DFT results

4H-silicon carbide, F in an interstitial position adjacent to a Mg-for-Si substitution, 4H polytype, charge +1, spin 1, on the quasi-cubic site of Si, about Cs symmetry, nucleus: Si with 4 C at 1.85 to 1.89 Å, 1.85 Å from the atom with the most spin, mean of 2 alike, the lower in isotropic coupling's size of 2 such; HSE06; Voronoi spin population of the atom 0.000 electrons; s contribution to the site's PAW-sphere spin magnetisation -0.003 electrons; p-projected spin magnetization within the atom's PAW sphere -0.008 electrons; atomic d spin population ρd (PAW sphere) 0.009 electrons
m-hafnium oxide, Si-for-Hf substitution adjacent to a Ca-for-Hf substitution, charge -1, spin 1/2, about C1 symmetry, nucleus: Hf with 7 O at 2.02 to 2.33 Å, 3.54 Å from the atom with the most spin; r²SCAN on HSE06 geometries (remark: this charge is never the stable one); Voronoi spin population of the atom -0.001 electrons